Computed values

DFT-PBEsol predicts that the (110) surface of Nb2RuTe4 (space group C2/m) (7.1 Å film) has a vacuum work function of 4.75 eV. TM gives Y4Pt4GaSn intermetallic (space group P4/m, No. 83) a density of states N(E) averaged over approximately EF ± 0.4 eV of 0.590 states/eV per atom. DFT (LDA) predicts that a neutral aluminum-on-titanium antisite defect in titanium aluminum nitride TiAl3N4 (space group I4/mmm, No. 139) (40-atom simulation cell) has a density of states N(E) averaged over approximately EF ± 0.4 eV of 0.238 states/eV per atom. DFT-PBEsol gives copper on the vanadium site in magnesium vanadium oxide MgV2O4 (space group I4_1/amd, No. 141) (on 1 of 8 sublattice sites) a density of states N(E) averaged over approximately EF ± 0.4 eV of 0.600 states/eV per atom, a spin polarization around the Fermi energy of 3.49 %, a total magnetization of the cell of 0.714 μB and a maximum local spin moment of 1.341 μB. hybrid DFT (HSE06) predicts that the palladium zinc silicide Pd6ZnSi (space group I4/mmm, No. 139) has a theoretical band-gap energy of 0.00 eV. HSE06+D3 gives Sb3As5Se12 (space group Pm) a theoretical band-gap energy of 0.97 eV. PET-OMat-S (machine-learned potential) gives MoRu3Ni2 intermetallic (space group Amm2, No. 38) a cell volume per atom of 13.2 Å³ per atom. r2SCAN+D3(BJ) gives a (100)-oriented surface of zinc vanadium oxide ZnVO3 (space group Pnma, No. 62) (7.7 Å thick film) a density of states N(E) averaged over approximately EF ± 0.2 eV of 0.201 states/eV per atom, a spin polarization around the Fermi energy of 100 % and a maximum local spin moment of 1.312 μB. PET-MAD-S 1.6 (machine-learned potential) gives silver on the magnesium site in CaMgGa2 intermetallic (space group P4/mmm, No. 123) (on 1 of 8 sublattice sites) an energy of substitution of 0.43 eV. hybrid DFT (HSE06) gives nickel on the palladium site (4-fold site) in Pd2Si (dipalladium silicide) (space group P31m, No. 157) (on 1 of 18 sublattice sites) an energy of substitution of 0.47 eV. DFT-PBEsol gives the rubidium iridium telluride RbIrTe2 (space group R-3m, No. 166) a cell volume per atom of 28.5 Å³ per atom. DFT (LDA) gives magnesium on the zinc site (site 2 of 2) in α-zinc orthosilicate (on 1 of 12 sublattice sites) (remark: doubtful: it includes the strain energy of another functional's geometry) an energy of substitution of -2.82 eV. hybrid DFT (HSE06) predicts that a (101)-oriented surface of Zr4AgZn intermetallic (space group P4/mmm, No. 123) (9.4 Å thick film) has a vacuum work function of 3.17 eV. DFT (LDA) predicts that a (100)-oriented surface of barium scandium phosphide BaScP (space group P4/nmm, No. 129) (10.5 Å thick film) (remark: doubtful: it includes the strain energy of another functional's geometry) has an E_surf of 0.99 J/m². DFT-PBEsol predicts that Al substituting for Nb (6-fold site) in Nb3B2 (space group P4/mbm) (1 in 18) has an energy of substitution of 2.35 eV. r2SCAN+D3(BJ)-ATM gives a (100)-oriented surface of RbSnCl3 (rubidium trichlorostannate) (space group P2_1/m, No. 11) (5.5 Å thick film) an E_surf of 0.17 J/m².